Simulation summary

## ordered Sc₀.₂₅Al₀.₇₅N (Cm)
r2SCAN results
modulus of elasticity in shear: 90 GPa
E: 233 GPa

## BaSb₂F₁₂ (P-1)
HSE06 results
calculated lowest direct bandgap: 7.38 eV

## Mn₂MgNa₂P₂F₂(101) surface (I4/mmm)
r2SCAN results
electron work function: 2.99 eV

## SrLuMgZr2N5 (R3m), (10-17) surface
r2SCAN results
remark: may be polar
surface energy γ: 1.46 J/m2

## ReTiCa₂O₆(111) surface (P2₁/c)
r2SCAN results
remark: may be polar
surface energy γ: 1.56 J/m2

## RhGa₂CuS₅ (Cm)
r2SCAN+rVV10 results
formation energy: -0.71 eV per atom

## ThY₃SbO₅(013) surface (Imm2)
r2SCAN results
surface energy γ: 0.89 J/m2

## Cu₈CrTi₁₅O₄ (R-3m)
r2SCAN results
B0: 162 GPa

## In₄C₄PH₁₂ClF₁₂ (F-43m)
r2SCAN, harmonic results
r2SCAN wavenumber of the lowest Γ-point optical phonon (negative when imaginary): 50 1/cm
highest optical phonon frequency at the Gamma point calculated with r2SCAN without LO/TO splitting: 3214 1/cm
lowest cell-doubling phonon frequency (r2SCAN, negative if imaginary): 30 1/cm
largest imaginary phonon frequency (r2SCAN, given as negative, 0 if none): 0 1/cm
max. phonon freq. (r2SCAN): 3215 1/cm
average phonon frequency (r2SCAN): 792 1/cm

## ZrCuYS₄(011) surface (Imma)
r2SCAN results
surface energy γ: 0.64 J/m2

## RhGaFeCuO₅ (P3m1)
r2SCAN+U+rVV10 results
spin-spiral stabilization energy relative to the most stable collinear configuration: 19.7 meV per magnetic atom
spin-spiral twist rate q: 781 ° per nm
modulation period of the spiral spin structure: 5 Å
canting angle from collinear alignment of the spin spiral's closest spins that rotate relative to each other: 60 deg

## Au2SnO4 (P-1)
r2SCAN+rVV10 results
mass density: 10.35 g/cm^3
energy above the convex hull of competing phases: 94 meV/atom
energy of cohesion: 4.04 eV per atom

## PdIr₂Ge (Cmcm)
r2SCAN results
V/N: 15.7 Å³ per atom

## OsCr₃O₆F₂ (P2)
r2SCAN+rVV10 results
V/N: 10.1 Å³ per atom

## TlSbTe₂ (R-3m)
r2SCAN+rVV10 results
B0: 36 GPa

## RbLi(NO3)2 (Pc)
r2SCAN results
formation energy: -1.02 eV per atom